Calculated properties

crystal; symmetry; case; theory; remark; ionization potential [eV]
Bi3InS6; P21/m; (010) surface plane, 4.0 Å slab; DFT (LDA); -; 5.6
YZnPS; -; neutral P-on-S antisite in a sheet, 32-atom cell; r²SCAN+D3(BJ); doubtful; 6.3